crystal  space group  system  theory  remark  result
cubic calcium hexaboride  Pm$\bar{3}$m, #221  +0.8% biaxial strain in the (110) plane  PBE+D4  doubtful: it includes the strain energy of another functional's geometry  E(ε) − E(0) 2.871 meV/atom
orthorhombic Al$_4$AsP$_3$  Amm2, #38  -3.6% biaxial strain in the (001) plane  DFT (PBE)  -  E(ε) − E(0) 23.19 meV/atom; average in-plane stress (σ$_{xx}$ + σ$_{yy}$)/2 (tensile > 0) -4.984 GPa